Simulation summary

| formula | space group | functional | one-dimensional rms displacement of Cu atoms at 298 K [angstrom] | one-dimensional rms displacement of Ni atoms at 298 K [angstrom] | one-dimensional rms displacement of Ir atoms at 298 K [angstrom] | one-dimensional rms displacement of O atoms at 298 K [angstrom] |
|---|---|---|---|---|---|---|
| CuNi2IrO6 | R3 | r²SCAN+U | 0.067 | 0.063 | 0.052 | 0.072 |